DFT results

| compound | symmetry | system | theory | remark | result |
|---|---|---|---|---|---|
| SiOC(CF₃)(CHC(CF₃)(O)) adsorbed on the Rh (211) facet | - | - | rev-vdW-DF2 | - | minimum bond length from adsorbed-species oxygen to surface rhodium 2.04 Å; minimum bond length from adsorbed-species carbon to surface rhodium 2.11 Å; minimum bond length from adsorbed-species silicon to surface rhodium 2.34 Å; longest O–C bond in the adsorbed species 1.43 Å; longest intra-adsorbate C-C bond length 1.56 Å; r(O–Si) within the adsorbate 1.69 Å |
| α-quartz SiO2 | P3221 | Al on Si's site next to N on O's site, charge +1, spin 1/2, about C1 symmetry, nucleus: Si with 4 O at 1.58 to 1.73 Å, 2.84 Å from the atom with the most spin | HSE06 hybrid DFT | the isotropic part lacks core polarization | ²⁹Si principal hyperfine coupling constant (smallest in magnitude) 7.53 MHz; ²⁹Si A-tensor principal component of second-largest magnitude 8.57 MHz; silicon-29 hyperfine interaction along the principal axis of strongest coupling 9.46 MHz |
| amorphous multicomponent oxide with In, Ga and Zn cations in a mole ratio of 2:1:3 | - | O atom (neighbours Ga at 1.87 Å (which has 4 O), In at 2.15 Å (6 O), In at 2.19 Å (5 O), In at 2.62 Å (5 O); 2.85 Å from the defect) at interstitial H (charge -1; as H on metal; nearest metals In at 1.7 Å, Ga at 2.6 Å, Zn at 2.7 Å, Ga at 2.8 Å and Zn at 3.1 Å) | r²SCAN ΔSCF | not checked against measurements; a learned potential made the glass; usually not the lowest form at this charge; includes a lasting rearrangement of the glass; without the cell's charged background, about 0.2 eV higher per unit of positive charge | ΔEB(O 1s) with respect to the pristine-film O average 0.34 eV |
| the gas-phase dissociative ionization e⁻ + IrO2Cl → IrOCl⁺ + O + 2 e⁻ | - | - | ωB97M-V//ωB97X-D3(BJ) | not checked against measurements; unsure, as CCSD(T) disagrees | reaction threshold energy from thermochemistry at 0 K 14.63 eV |
| Ti substituted for Si at the (101) twin boundary in TiSi₂ (C54 structure) | - | coverage of 1.24 solute atoms per nm², with c the longest axis and a the shortest | DFT (PBEsol) | not checked against measurements | most-stable-site segregation energy, bulk TiSi₂ same-site reference, negative when bound -0.64 eV |
| rutile TiO₂/ZrO₂ (100) superlattice | - | 2 then 2 cation planes per repeat, zero-stress cell, Pc (No. 7), axes as in ideal rutile | DFT-LDA | the same calculation in r2SCAN+rVV10 missed its lab check; the cell is polar, so this may be a frozen ferroelectric's response; undoped rutile TiO2 comes out much too soft | polar soft-mode frequency ωSM along a 176 cm-1; soft phonon frequency for polarization along b 160 cm-1; soft phonon frequency for polarization along c 243 cm-1; soft-mode fraction of the ionic dielectric tensor component ε_ion,aa 0.18; relative contribution of the soft mode to the lattice dielectric constant along b 0.17; soft-mode dielectric strength normalised to the sum over all polar phonons (E ∥ c) 0.24 |
| dissociative ionization of gas-phase SiFClBrI by electron impact to give SiFBrI⁺ + Cl + 2e⁻ | - | - | r²SCAN-D4//ωB97X-D3(BJ) | not checked against measurements | reaction threshold energy from thermochemistry at 0 K 12.32 eV |
| non-crystalline Si₂N₂O | - | one H2 molecule | transition-state theory on rev-vdW-DF2 on r²SCAN+rVV10 geometries | not checked against measurements; a learned potential made the glass; uncertain by an order of magnitude or more; a real film may be far more permeable | dilute-gas permeability at 25 °C (log10 of the value in mol/(m s Pa), median of 5 cells) -35.6; dilute-gas permeability at 200 °C (log10 of the value in mol/(m s Pa), median of 5 cells) -27.4; dilute-gas permeability at 400 °C (log10 of the value in mol/(m s Pa), median of 5 cells) -23.2; dilute-gas permeability at 900 °C (log10 of the value in mol/(m s Pa), median of 5 cells) -19.0 |
| intralayer S interstitial in freestanding monolayer 2H-WS₂ under 4% biaxial tensile strain | - | - | r²SCAN+rVV10 | the same atoms are lower as another defect; not checked against measurements | binding energy of the free neutral atom to the sheet (positive if bound) -1.60 eV |
| reaction Ru(acac)3* → Ru(CH3C(O)CHC(CH2)O)(acac)2* + H* on Ru(0001) precovered with 7.5 H per nm² | - | 1.59 nm² cell, acac: acetylacetonate | r²SCAN+rVV10//rev-vdW-DF2 | the same calculation in rev-vdW-DF2 missed its lab check on clean surfaces' barriers; any barrier to entering the layer is left out | TS energy vs. gas-phase reactant -3.26 eV |
| clean Co(0001) surface | - | reaction CoCp2 → C10H9Co* + H* (by C-H scission; CoCp2 = bis(cyclopentadienyl)cobalt) at a full inhibitor layer of bis(dimethylamino)dimethylsilane (bound by SiMe2(NMe2)2 → SiC6H17N2* + ½ H2; 0.7 per nm²), 1.47 nm² slab cell, gas phase at 10 Pa | transition-state theory on optB88-vdW//r²SCAN+rVV10 | not checked against measurements; assumes that the H is carried off; its electronic state is in doubt; with estimated vibrations | log10 of the site-normalised net rate (s⁻¹) at 150 °C, parallel reactions not considered 4.3; log10 of the site-normalised net rate (s⁻¹) at 250 °C, parallel reactions not considered 4.2; log10 of the site-normalised net rate (s⁻¹) at 350 °C, parallel reactions not considered 4.2 |
| thermal-mode ALD of NbSi₂, step 1 Nb(CH₃)₃Cl₂, step 2 SiH₂I₂, on the Si-terminated NbSi₂(10-12) growth surface | - | doses: 10 Pa for 2 s then 100 Pa for 10 s, with 5 s purges | a mean-field microkinetic model on optB88-vdW//rev-vdW-DF2 (worse than guessing on published processes) | this model missed its lab check; the model has no sink for the precursor's carbon, so any that stays limits growth; some by-products' volatility is assumed; saturation is unsure, as dense layers rebuild the surface; no growth of NbSi2, with solid SiC favoured; that may be false, as this functional puts deposition too far uphill; not yet steady | net Nb GPC at 100 °C 0.019 atoms/nm²; net Si GPC at 100 °C 0.039 atoms/nm² |